Calculated properties

Calculations on Pb2Ge2Se3Te3 (Cm) with rVV10 yield a cell volume per atom of 29.6 A^3/atom. With SevenNet-0 (machine-learned potential), we obtain for Ba2CuS3 (P-6) a cell volume per atom of 35.6 A^3/atom.